Crystal & Case & Functional & Remark & ΔE_ads of the pre-reaction complex (negative when bound) [eV] & ΔE_rxn (separated reactants → separated products) [eV] & Energy of the adsorbed products relative to the separated reactants, prior to desorption [eV] & E_des of the gas-phase product [eV] \\
\hline
α-cristobalite SiO2(101) with 4.9 single silanols per nm² & reaction O-H* + Ti(OMe)4 → O-Ti(OMe)3* + MeOH (first ligand exchange), 1.63 nm² cell & HSE06-D3(BJ)//r2SCAN+rVV10 with a ωB97M-V cluster correction & not checked against measurements & -1.10 & -0.87 & -1.66 & 0.79 \\